Computed values

crystal & symmetry & system & functional & remark & result \\
\hline
α-Al$_2$O$_3$ & #167 & Sb dopant on an Al site (Sb$_\text{Al}$), charge +1, spin 1/2, about C3 symmetry, nucleus: Al with 6 O at 1.83 to 2.00 Å, 3.47 Å from the atom with the most spin, mean of 3 alike & PBEsol on HSE06 geometries & this charge is never the stable one & ²⁷Al quadrupolar coupling constant -3.25 MHz; net unpaired spin inside the atomic Voronoi polyhedron 0.001 electrons \\
polar orthorhombic (space group No. 29, Pca2_1) ZrO$_2$ containing Mo on 6.25% of cation sites and compensating cation-site vacancies on 3.12% of cation sites & - & σ = 0, single SQS configuration, Zr$_{29}$Mo$_2$O$_{64}$ & r²SCAN+rVV10 & not checked against measurements & Hill-averaged bulk modulus 164 GPa; arithmetic mean of the Voigt and Reuss shear moduli 93 GPa \\
gas-phase dissociation Cu(hfac)⁺ → Cu⁺ + hfac & - & hfac: hexafluoroacetylacetonato & ωB97M-V//ωB97X-D3(BJ) & not checked against measurements; the double hybrid and the other functionals disagree & D(0 K) 2.56 eV \\
cubic Dy$_2$O$_3$ & - & Cu interstitial (Cu$_\text{i}$) & DD-RSH-CAM & - & nearest-neighbour Cu–O distance, charge state +3 2.02 Å; nearest-neighbour Cu–O distance, charge state +2 2.00 Å; nearest-neighbour Cu–O distance, charge state +1 1.93 Å; nearest-neighbour Cu–O distance, charge state -1 2.10 Å \\